Simulation summary

infinite-layer SrFeO2 [P4/mmm] by r2SCAN+U => theoretical band gap 1.1 eV
Mo<sub>3</sub>Si<sub>2</sub> [P4/mbm] by r2SCAN => energy of formation -0.3 eV/atom
Cu2Zn2Ga [P3m1], spin-orbit: if heavy by phonons alone in r2SCAN, at 300 K => phonon-limited resistivity at 300 K 6.03 μΩ cm, mean free path of electrons at 300 K in r2SCAN, with any correction for spin-orbit coupling 18.5 nm
In<sub>8</sub>O<sub>8</sub>Pb [Fm-3m] by PBEsol => volume 18 Å³/atom
Ag<sub>2</sub>GeMgS<sub>4</sub> [Pc] by r2SCAN => bulk modulus 59 GPa
Ta3Ni2Ge [Fd-3m] by r2SCAN => net moment 0.0 μB/atom
Li<sub>2</sub>S<sub>2</sub>ScSe<sub>2</sub>Y [R-3m] by r2SCAN => energy of formation -2.0 eV/atom
BeMg<sub>19</sub>Se<sub>20</sub> [P3m1], gap: G0W0, wavelength: 589, thickness: 500 by an independent-particle absorption spectrum (r2SCAN, shifted to G0W0's gap) => theoretical height of the onset of absorption above the band gap 1.79 eV, refractive index at 589 nm 2.39, birefringence at 589 nm 0.016
BaO<sub>6</sub>SnTe [P312] by HSE06 => theoretical band gap 4.6 eV
CdAl30SiSb32 [P-42m] by r2SCAN+rVV10, quasi-harmonic to first order => mean linear thermal expansion at 300 K by r2SCAN with dispersion forces 4.4 10⁻⁶/K, mean linear thermal expansion from 300 to 1000 K by r2SCAN 5.0 10⁻⁶/K, mean Grüneisen parameter at 300 K by r2SCAN 0.56, thermal pressure coefficient at 300 K by r2SCAN 0.72 MPa/K
Fe4CoAlSi4 [P4mm], (112) surface by r2SCAN => surface energy 2.1 J/m2
AsGaGe<sub>6</sub> [I-42m] by r2SCAN => bulk modulus 68 GPa